Simulation summary

## LiSr2BiSe (space group P21/m)
r²SCAN results
crystal density: 5.21 g/cm^3
decomposition energy (negative if stable): 84 meV per atom
E$_{coh}$ per atom: 3.47 eV/atom

## KH$_{2}$S$_{3}$ (space group P1)
HSE results
calculated minimum direct band gap: 3.41 eV

## TlF3·H2O (space group Cm)
r²SCAN+rVV10 results
bulk modulus B$_{0}$: 60 GPa

## Ba$_{6}$Ca$_{2}$As$_{2}$Te$_{5}$ (space group R$\bar{3}$m)
HSE results
calculated minimum direct band gap: 2.29 eV
calculated band gap with SOC: 1.98 eV

## zinc zirconium titanium nitride (Zn$_{3}$Zr$_{2}$TiN$_{6}$) (space group P31m)
HSE results
atomic volume: 12 Å3/atom

## KBa$_{2}$MgMn$_{4}$As$_{5}$ (space group P4mm)
r²SCAN+rVV10 results
crystal density: 5.04 g/cm^3
decomposition energy (negative if stable): 21 meV per atom
E$_{coh}$ per atom: 3.74 eV/atom

## monoclinic Lu2O3 (space group C2/m)
an optimally tuned hybrid with spin-orbit coupling results
calculated band gap: 6.5 eV
expt.: Lu2O3 (cubic, Ia-3): band gap 5.8 eV

## CuAu-type copper indium diselenide
r²SCAN+rVV10 results
enthalpy of formation: -0.5 eV/atom
expt.: CuInSe2 (I-42d): formation enthalpy -200 kJ/mol